Calculated properties

* Co2GeSi (P21), (001) surface, 13.5 Å film: AM05 work function 4.31 eV
* cubic AlNbRu<sub>2</sub> (Fm-3m), neutral vacancy on the Ru sublattice (V<sub>Ru</sub>), 32-atom host supercell: PBE density of states within about 0.4 eV of the Fermi level 0.281 states/eV per atom
* cubic NiPS (P2<sub>1</sub>3), Se replacing S (Se<sub>S</sub>), 1 in every 8 substituted: SevenNet-l3i5 (machine-learned potential) substitution energy 0.18 eV
* hexagonal InSe<sub>2</sub>Ta (P-6m2): PBE density of states within about 0.2 eV of the Fermi level 0.372 states/eV per atom, mean Fermi velocity 4.913 10⁵ m/s